## bare Pt(111) surface, reaction Ru(cymene)(chd) → C16H21Ru* + H* (by C-H scission; Ru(cymene)(chd) = (1,3-cyclohexadiene)(p-cymene)ruthenium), 1.07 nm² surface unit cell, gas-phase pressure of 10 Pa
transition-state theory on rev-vdW-DF2//r2SCAN+rVV10 results
remark: this method missed its lab check on sticking probabilities; a higher saddle may lie on the way; crowded by its periodic images; its electronic state is in doubt; the adsorbed molecule has a nearly broken bond
Arrhenius E$_a$ of the reaction from the adsorbed state at 250 °C: 0.84 eV
log10 of the forward rate constant from the adsorbed state (s⁻¹) at 250 °C: 4.5

## bare W(110) surface, reaction [C6H6N]* + Si(OH)(OtBu)3 → OH* + [C6H6N]Si(OtBu)3* (Si(OH)(OtBu)3 = tris(tert-butoxy)(hydroxy)silane) at a full inhibitor layer of aniline (bound by aniline → C6H6N* + ½ H2; 2.7 per nm²), less one molecule per cell,, A = 1.48 nm² per cell
optB88-vdW//r2SCAN+rVV10 results
remark: not checked against measurements
reaction energy from the separated reactants to the adsorbed products: -0.84 eV

## bare Ru(0001) surface, reaction C2H5S* → C2H5* + S* at a full inhibitor layer of diethyl sulfide (bound by Et2S → C2H5S* + C2H5*; 2.5 per nm²), A = 1.57 nm² per cell
r2SCAN+rVV10 results
remark: this method missed its lab check on layers' densities and losses; the products may lie far above their lowest places
energy change of reaction, with the products still adsorbed: -0.40 eV

## bare TiN(100) surface, reaction TiCl4 → TiCl3* + Cl* at a full inhibitor layer of acetylacetone (enol) (bound by Hacac → C5H7O2* + ½ H2; 3.4 per nm²), less one molecule per cell,, 1.78 nm² surface unit cell, gas-phase pressure of 10 Pa
transition-state theory on rev-vdW-DF2//r2SCAN+rVV10 results
remark: not checked against measurements; from a constrained structure, not a true saddle; the rate leaves out the wait in a deeper state, so may be far too fast; the top may be a constrained point on the way into the layer; with estimated vibrations
common logarithm of the rate coefficient for the reverse process (per second) at 250 °C: -10.0
log10 of the reactive sticking probability at 250 °C: -1.0

## amorphous SiO2 with 4.1 OH per nm², reaction [C6H5O]* + Ru(tmm)(CO)3 → [C6H5O]Ru(tmm)(CO)2* + CO (Ru(tmm)(CO)3 = tricarbonyl(trimethylenemethane)ruthenium) at a full inhibitor layer of phenol (bound by phenol + OH* → C6H5O* + H2O; 4.1 per nm²), 1.45 nm² cell
optB88-vdW//r2SCAN+rVV10 results
remark: not checked against measurements; from a constrained structure, not a true saddle; one patch of a glass that a learned potential made; the slab has a lower form
E$_{TS}$ relative to the separated reactants: 3.87 eV
activation barrier relative to the adsorbed state: 4.60 eV

## bare Cu(111) surface, reaction Ir(MeCp)(chd) → Ir(chd)* + MeCp* (Ir(MeCp)(chd) = (1,3-cyclohexadiene)(methylcyclopentadienyl)iridium) at a full inhibitor layer of aniline (bound by aniline → C6H6N* + ½ H2; 5.4 per nm²), 1.48 nm² surface unit cell, gas-phase pressure of 10 Pa
transition-state theory on rev-vdW-DF2//r2SCAN+rVV10 results
remark: not checked against measurements; a surface atom is drawn up, over an unknown barrier; from a constrained structure, not a true saddle; the final products' energy is unknown; with estimated vibrations
log10(r$_{net}$ / s⁻¹) per site at 150 °C, competing reactions neglected: -37.6
log10(r$_{net}$ / s⁻¹) per site at 250 °C, competing reactions neglected: -30.5
log10(r$_{net}$ / s⁻¹) per site at 350 °C, competing reactions neglected: -25.7

## bare cubic TaN(100), distorted, pentakis(dimethylamido)tantalum adsorbed, 1.54 nm² cell, gas at 10 Pa
transition-state theory on optB88-vdW//r2SCAN+rVV10 results
remark: not checked against measurements; its electronic state is in doubt; the adsorbed molecule has a nearly broken bond; the ideal slab's distortion is peculiar to this cell
log10 θ$_{eq}$ of the intact molecule at 250 °C, neglecting reactions: 0.0

## (0001) facet of wurtzite-type ZnO bearing 5.6 bridging hydroxyl (OH) groups per square nanometer, reaction O-H* + MoF6 → O-MoF5* + HF (with that O pulled off the surface in the product's settled form), A = 1.08 nm² per cell
optB88-vdW//r2SCAN+rVV10 results
remark: not checked against measurements; the polar slab has an unscreened field
reaction energy from the separated reactants to the adsorbed products: -2.43 eV
reaction energy to the fully separated products, referenced to the separated reactants: -1.86 eV
reaction energy between isolated reactants and isolated products, surface annealed: -2.09 eV
E$_{des}$ of the gaseous product: 0.57 eV

## β-Si3N4(0001) with 6.0 OH and 6.0 NH per nm², reaction N-H* + Ru(C6H6)(chd) → N-Ru(chd)(C6H6·H)* (Ru(C6H6)(chd) = (benzene)(1,3-cyclohexadiene)ruthenium), 1.50 nm² cell, gas at 10 Pa
transition-state theory on optB88-vdW//r2SCAN+rVV10 results
remark: r2SCAN+rVV10 missed its lab check on sticking probabilities; a lower path may exist; a structure isn't fully relaxed; other bonds change too; the path runs on past a lower product; the product can fall back, so it assumes a further step that takes 1 s; the saddle may be that of another motion; the slab has a lower form; with estimated vibrations
log10(r$_{net}$ / s⁻¹) per site at 150 °C, competing reactions neglected: -41.6
log10(r$_{net}$ / s⁻¹) per site at 250 °C, competing reactions neglected: -36.6
log10(r$_{net}$ / s⁻¹) per site at 350 °C, competing reactions neglected: -33.1
log10(r$_{net}$ / s⁻¹) per site at 450 °C, competing reactions neglected: -30.6

## amorphous MoO$_3$ with an OH density of 4.1 nm⁻², as a model of native Mo oxide, reaction O-H* + MoCl5 → O-MoCl4* + HCl at a full inhibitor layer of bis(dimethylamino)dimethylsilane (bound by SiMe2(NMe2)2 + H* → SiC4H12N* + C2H7N; 2.0 per nm²), 1.46 nm² surface unit cell, gas-phase pressure of 10 Pa
transition-state theory on r2SCAN+rVV10 results
remark: not checked against measurements; from a constrained structure, not a true saddle; its electronic state is in doubt; one patch of a glass that a learned potential made; with estimated vibrations
common logarithm of the rate coefficient for the reverse process (per second) at 400 °C: 10.8
log10 of the reactive sticking probability at 400 °C: -3.1

## bare TiSi$_2$ (C54) (001), reaction C2H5O* → C2H4O + H* at a full inhibitor layer of ethanol (bound by EtOH → C2H5O* + H*; 5.1 per nm²), A = 1.57 nm² per cell
transition-state theory on r2SCAN+rVV10 results
remark: this method missed its lab check on layers' densities and losses; a lower path may exist; the loss may only thin the layer; the slab has a lower form; with estimated vibrations
log10(r$_{net}$ / s⁻¹) per site at 150 °C, competing reactions neglected: -8.5
log10(r$_{net}$ / s⁻¹) per site at 250 °C, competing reactions neglected: -3.8
log10(r$_{net}$ / s⁻¹) per site at 350 °C, competing reactions neglected: -0.8
log10(r$_{net}$ / s⁻¹) per site at 450 °C, competing reactions neglected: 1.2

## a-WO$_3$ surface (4.1 OH nm⁻²) representing the native oxide of tungsten, reaction C4H10O3P* + H2 → BuPO3H2 + H* at a full inhibitor layer of butylphosphonic acid (bound by BuPO3H2 + OH* → PC4H10O3* + H2O; 1.4 per nm²), 1.46 nm² surface unit cell, gas-phase pressure of 10 Pa
transition-state theory on HSE06-D3(BJ)//r2SCAN+rVV10 results
remark: r2SCAN+rVV10 missed its lab check on layers' densities and losses; a lower path may exist; one patch of a glass that a learned potential made; other bonds change too
log10(r$_{net}$ / s⁻¹) per site at 150 °C, competing reactions neglected: -23.4
log10(r$_{net}$ / s⁻¹) per site at 250 °C, competing reactions neglected: -18.5
log10(r$_{net}$ / s⁻¹) per site at 350 °C, competing reactions neglected: -15.2
log10(r$_{net}$ / s⁻¹) per site at 450 °C, competing reactions neglected: -12.8

## OH-terminated disordered RuO$_2$ layer on Ru(0001) at 3.8 OH/nm², modelling native ruthenium oxide, reaction C5H7O2* + H2O → Hacac + OH* at a full inhibitor layer of acetylacetone (enol) (bound by Hacac + OH* → C5H7O2* + H2O; 2.5 per nm²), A = 1.57 nm² per cell
optB88-vdW//r2SCAN+rVV10 results
remark: r2SCAN+rVV10 missed its lab check on layers' densities and losses; its electronic state is in doubt; one patch of a glass that a learned potential made
reaction energy to the fully separated products, referenced to the separated reactants: 0.76 eV
reaction energy between isolated reactants and isolated products, surface annealed: 0.60 eV

## amorphous HfO$_2$ with 6.7×10¹⁴ OH/cm², reaction O-H* + Y(MeCp)3 → O-Y(MeCp)2* + MeCpH (Y(MeCp)3 = tris(methylcyclopentadienyl)yttrium), A = 1.19 nm² per cell
HSE06-D3(BJ)//r2SCAN+rVV10 results
remark: r2SCAN+rVV10 missed its lab check on barriers; a lower path may exist; one patch of a glass that a learned potential made
E$_{TS}$ relative to the separated reactants: -1.04 eV

## bare Co(0001), dicobalt hexacarbonyl tert-butylacetylene adsorbed, 1.47 nm² cell, gas at 10 Pa
transition-state theory on rev-vdW-DF2//r2SCAN+rVV10 results
remark: this method missed its lab check on desorption
log10 θ$_{eq}$ of the intact molecule at 250 °C, neglecting reactions: 0.0

## AlN(0001), with NH2 on three in four of the top Al atoms and NH3 on the rest, carrying the product of Ru(PhEt)(Et-chd) → Ru(PhEt)* + Et-chd, reaction Ru(PhEt)* + H2 → Ru(H2)* + PhEt (with the co-reactant's H-H bond parted), A = 1.00 nm² per cell
r2SCAN+rVV10 results
remark: not checked against measurements; a higher saddle may lie on the way; a lower path may exist; the polar slab has an unscreened field; the precursor's own reaction is doubtful
E$_{TS}$ relative to the separated reactants: 0.85 eV

## clean WC(0001) (W-terminated), reaction Hf(NEtMe)4 → Hf(NEtMe)3* + NEtMe* (Hf(NEtMe)4 = tetrakis(ethylmethylamido)hafnium), A = 0.88 nm² per cell
RPBE//r2SCAN+rVV10 results
remark: r2SCAN+rVV10 missed its lab check on barriers; crowded by its periodic images
E$_{TS}$ relative to the separated reactants: 1.34 eV

## wurtzite CoO(0001) with 5.7 bridging OH per nm² (a model of native cobalt oxide), reaction C4H9O3P* + H* + H2O → BuPO3H2 + OH* at a full inhibitor layer of butylphosphonic acid (bound by BuPO3H2 → PC4H10O3* + H*; 2.8 per nm²), 1.40 nm² surface unit cell, gas-phase pressure of 10 Pa
transition-state theory on HSE06-D3(BJ)//r2SCAN+rVV10 results
remark: r2SCAN+rVV10 missed its lab check on layers' densities and losses; a higher saddle may lie on the way; an unconfirmed saddle; includes a rearrangement of the surface; with estimated vibrations
Arrhenius E$_a$ of the reaction from the adsorbed state at 250 °C: 1.27 eV
log10 of the forward rate constant from the adsorbed state (s⁻¹) at 250 °C: 3.1

## bare Mo(110) surface, MoCl5 adsorbed on a full inhibitor layer of iodoethane (bound by EtI → C2H5* + I*; 2.6 per nm²), 1.54 nm² surface unit cell, gas-phase pressure of 10 Pa
transition-state theory on r2SCAN+rVV10 results
remark: not checked against measurements; the inhibitors move aside, over an unknown barrier; with estimated vibrations
log10 θ$_{eq}$ of the intact molecule at 400 °C, neglecting reactions: 0.0

## bare Ir(111) surface, inhibitor layer of butanethiol (bound by BuSH → C4H9S* + ½ H2), A = 1.59 nm² per cell
RPBE//r2SCAN+rVV10 results
remark: r2SCAN+rVV10 missed its lab check on layers' densities and losses
saturation coverage θ$_{sat}$ (filled until no sites remain or further molecules gain over 1.9 eV less than the first): 5.0 molecules per nm²

## amorphous Al2O3 with 7.2 OH per nm², reaction O-[C3H9Si]* + WF6 → O-WF5* + [C3H9Si]F at a full inhibitor layer of (dimethylamino)trimethylsilane (bound by SiMe3(NMe2) + H* → SiC3H9* + C2H7N; 2.7 per nm²), 1.11 nm² cell, gas at 10 Pa
transition-state theory on rev-vdW-DF2//r2SCAN+rVV10 results
remark: not checked against measurements; one patch of a glass that a learned potential made; the slab has a lower form; with estimated vibrations
Arrhenius E$_a$ of the reaction from the adsorbed state at 400 °C: 1.04 eV
log10 of the forward rate constant from the adsorbed state (s⁻¹) at 400 °C: 2.7
common logarithm of the rate coefficient for the reverse process (per second) at 400 °C: -4.9
log10 of the reactive sticking probability at 400 °C: -12.3

## bare Rh(111) surface, MoCl5 adsorbed on a full inhibitor layer of (dimethylamino)trimethylsilane (bound by SiMe3(NMe2) → SiC5H14N* + ½ H2; 2.0 per nm²), less one molecule per cell,, A = 0.99 nm² per cell
r2SCAN+rVV10 results
remark: not checked against measurements; r2SCAN+rVV10's magnetism here may be an artefact
adsorption energy of the intact molecule, negative when bound: -4.48 eV